Calculations on W₂MoSe₆ (P-6m2, no. 187) (-0.75% equibiaxial strain in (0001)) with SCAN (remark: doubtful) yield a hole conductivity effective mass (directional harmonic mean) of 1.053 mₑ.
Calculations on KAlSe2O8 (P-3m1) (at 8 GPa) with r2SCAN meta-GGA (remark: doubtful) yield a hole conductivity effective mass (directional harmonic mean) of 2.661 mₑ.
With PBEsol+D3(BJ), we obtain for Cu2CdSiSe4 (I-42m) (remark: doubtful: the gap is so narrow that the bands may be inverted) a hole conductivity effective mass (directional harmonic mean) of 0.159 mₑ.
With DFT-LDA, we obtain for a sheet of Sn2SeTe a hole conductivity effective mass (directional harmonic mean) of 0.086 mₑ.
Calculations on CdZn₅Se₄Te₂ (P31m, no. 157) with r2SCAN meta-GGA yield a hole conductivity effective mass (directional harmonic mean) of 0.296 mₑ.
With WC, we obtain for YNbO4 (P-4m2) a hole conductivity effective mass (directional harmonic mean) of 1.371 mₑ.
Calculations on InScZnO4 (R3m) (+2% biaxial strain in the (0001) plane, other dimensions held) with DFT (PBEsol) (remark: doubtful: two programs disagree under PBEsol) yield a hole conductivity effective mass (directional harmonic mean) of 0.850 mₑ.
With mBEEF, we obtain for BiSbSe3 (C2/m) a hole conductivity effective mass (directional harmonic mean) of 0.541 mₑ.
Calculations on LaYSiN₂O₂ (P3m1, no. 156) with DFT (PBEsol) yield a hole conductivity effective mass (directional harmonic mean) of 1.744 mₑ.
Calculations on COSe (R3m, no. 160) (at 2 GPa) with r²SCAN+D3(BJ) yield a hole conductivity effective mass (directional harmonic mean) of 1.776 mₑ.
With r²SCAN+rVV10, we obtain for α-PbO a hole conductivity effective mass (directional harmonic mean) of 2.677 mₑ.
With r2SCAN meta-GGA, we obtain for Ag₂AsPO₆ (C2/m, no. 12) (remark: doubtful) a hole conductivity effective mass (directional harmonic mean) of 5.032 mₑ.
Calculations on AlSn₂TaO₆ (Fm-3m, no. 225) (same cell size and shape as ScSn₂TaO₆) with DFT (PBEsol) yield a hole conductivity effective mass (directional harmonic mean) of 0.407 mₑ and an optical transition energy (median) of 4.929 eV.
With DFT (PBEsol), we obtain for CaGeTe₂ (P4/mmm, no. 123) (remark: doubtful) a hole conductivity effective mass (directional harmonic mean) of 0.120 mₑ.
With PBEsol+D3(BJ), we obtain for C26H26Br2N2O3 (P-1) (remark: doubtful) a hole conductivity effective mass (directional harmonic mean) of 2.142 mₑ.
With r²SCAN+rVV10, we obtain for C₁₂H₂₈NiP₂Se₄ (P2₁/c, no. 14) (at 4.5 GPa) (remark: doubtful) a hole conductivity effective mass (directional harmonic mean) of 7.380 mₑ.